HgPbO in P4/nmm, tetragonal by r²SCAN+rVV10 -> Vzz(Hg) 1.60 ×10²¹ V/m², Hg quadrupolar asymmetry parameter ηQ 0.00, magnitude of CQ(Hg) 14.9 MHz, Hg NQR frequency ν_NQR (highest line) 7.47 MHz
Au2YSr2 in P4/mbm, tetragonal by DFT-r2SCAN -> Vzz(Au) 6.59 ×10²¹ V/m², Au quadrupolar asymmetry parameter ηQ 0.58, magnitude of CQ(Au) 87.2 MHz, Au NQR frequency ν_NQR (highest line) 46.0 MHz
HgIn4SnS8 in R3m by DFT-r2SCAN -> Vzz(Hg) 2.66 ×10²¹ V/m², Hg quadrupolar asymmetry parameter ηQ 0.00, magnitude of CQ(Hg) 24.9 MHz, Hg NQR frequency ν_NQR (highest line) 12.5 MHz
BaAu2In2 in C2/m by DFT-r2SCAN -> Vzz(Au) 20.7 ×10²¹ V/m², Au quadrupolar asymmetry parameter ηQ 0.74